DFT results

PET-OMAD-S (machine-learned potential) run on Mg2SnSiN4 (space group I-4, no. 82) (remark: without LO-TO splitting) finished: ω_max(Γ) = 757 1/cm
PET-OMat-S (machine-learned potential) run on Ni4InSb (space group P-6m2, no. 187) (remark: without LO-TO splitting) finished: ω_max(Γ) = 247 1/cm
PET-OMat-S (machine-learned potential) run on Hf4ZrC2N3 (space group Imm2, no. 44) (remark: without LO-TO splitting) finished: ω_max(Γ) = 595 1/cm
MACE-MPA-0 (machine-learned potential) run on HfTaSi (space group Fmmm, no. 69) (remark: without LO-TO splitting) finished: ω_max(Γ) = 279 1/cm
GGA-PBEsol run on Hf2SiSn (space group P21/m, no. 11) (remark: without LO-TO splitting) finished: ω_max(Γ) = 398 1/cm
Stillinger-Weber (force field) run on Zn5SSe3Te (space group Imm2, no. 44) (remark: without LO-TO splitting) finished: ω_max(Γ) = 429 1/cm
PBE+D3 run on InGaSeTe (space group R3m, no. 160) (remark: without LO-TO splitting) finished: ω_max(Γ) = 262 1/cm
MACE-MPA-0 (machine-learned potential) run on HfTiGe2 (space group Amm2, no. 38) (remark: doubtful; without LO-TO splitting) finished: ω_max(Γ) = 261 1/cm
PET-MAD-S 1.6+D3(BJ) (machine-learned potential) run on Sc5AlN6 (space group C2/m, no. 12) (remark: without LO-TO splitting) finished: ω_max(Γ) = 697 1/cm
PET-OMat-S (machine-learned potential) run on CoAg (space group P-6m2, no. 187) (remark: without LO-TO splitting) finished: ω_max(Γ) = 212 1/cm
GGA-PBEsol run on KNaI2 (space group R-3m, no. 166) (remark: without LO-TO splitting) finished: ω_max(Γ) = 151 1/cm
GGA-PBE run on CoNi4Al5 (space group P4/m, no. 83) (remark: without LO-TO splitting) finished: ω_max(Γ) = 352 1/cm
GGA-PBEsol run on SnSi2Ge3 (space group Cm) (remark: without LO-TO splitting) finished: ω_max(Γ) = 457 1/cm
GGA-PBEsol run on Sc3Al2N5 (space group C2/m, no. 12) (remark: without LO-TO splitting) finished: ω_max(Γ) = 718 1/cm
WC run on LiAg2Br3 (space group Cmmm, no. 65) (remark: without LO-TO splitting) finished: ω_max(Γ) = 215 1/cm
MACE-MPA-0 (machine-learned potential) run on Ga3NPAs (space group Cm, no. 8) (remark: without LO-TO splitting) finished: ω_max(Γ) = 391 1/cm
DFT-LDA run on LaYSc2O6 (space group Cm) (remark: without LO-TO splitting) finished: ω_max(Γ) = 657 1/cm
GGA-PBEsol run on sodium triselenide (Na2Se3) (space group Cmc21, no. 36) (remark: without LO-TO splitting) finished: ω_max(Γ) = 234 1/cm
GGA-PBEsol run on InGaAlAs3 (space group P3m1, no. 156) (remark: without LO-TO splitting) finished: ω_max(Γ) = 359 1/cm
PET-OMat-S (machine-learned potential) run on Co4HfZrSi4 (space group C2/m) (remark: without LO-TO splitting) finished: ω_max(Γ) = 498 1/cm
PET-OMat-S (machine-learned potential) run on Ti2IrCo2Al (space group Amm2, no. 38) (remark: without LO-TO splitting) finished: ω_max(Γ) = 371 1/cm
PET-OMat-S (machine-learned potential) run on TiVO4 (space group I-4m2, no. 119) (remark: without LO-TO splitting) finished: ω_max(Γ) = 597 1/cm
MACE-MPA-0 (machine-learned potential) run on NiAgAl2 (space group R3m, no. 160) (remark: without LO-TO splitting) finished: ω_max(Γ) = 306 1/cm
MACE-MPA-0+D3(BJ) (machine-learned potential) run on Sn4Se3S5 (space group Cm, no. 8) (remark: without LO-TO splitting) finished: ω_max(Γ) = 301 1/cm